crystal, space group, case, method, remark, result
KMnF4(010) surface, P21/c, 7.7 Å thick film, HSE06, -, mean nearest-neighbour distance 1.960 Å; distance between the top and bottom atomic planes of the slab 7.188 Å; shortest interatomic distance 1.796 Å
Sr2MnGe2OS6, P-421m, "P substituting for O (P_{O}), 1 in every 4 substituted", PBEsol, not the ground state, ΔE_sub 4.80 eV
Cr3Si-type Nb3Si, -, "As substituting for Si (As_{Si}), 1 in every 8 substituted", r²SCAN, -, lattice parameter a 5.102 Å; average distance from the dopant site to its 12 nearest neighbors 2.873 Å; relative change in mean atomic volume 0.223 %
Hf6O, R-3, "Zr substituting for Hf (Zr_{Hf}), 1 in every 24 substituted", BLYP, doubtful: it includes the strain energy of another functional's geometry, ΔE_sub 0.00 eV
In4Al3P5Sb2, Cm, "neutral In vacancy (site 3 of 4), 42-atom cell", HSE06, "doubtful: a hybrid seldom loses a moment, so this one has probably kept a false state from its start", theoretical max. energy gap near EF 0.339 eV; theoretical gap between the highest occupied and lowest unoccupied levels 0.000 eV; M_tot per cell 0.000 Bohr magnetons; highest spin moment of any atom 0.064 Bohr magnetons
VW5N6, P-6m2, "O substituting for N (O_{N}) (site 1 of 3), 1 in every 24 substituted", r²SCAN, -, ΔE_sub -0.38 eV
Ca5ZnIn4(110) surface, P4/mmm, 8.0 Å thick film, r²SCAN, "doubtful: the cells may differ in a second way, such as a distortion that only some of them made, so their differences needn't come from the stated change", density of states within about 0.2 eV of the Fermi energy 0.661 states/eV per atom
ordered In0.8Al0.2N(010) surface, Cm, 3.4 Å thick film, HSE06, "doubtful: the cells may differ in a second way, such as a distortion that only some of them made, so their differences needn't come from the stated change", ionisation energy 5.63 eV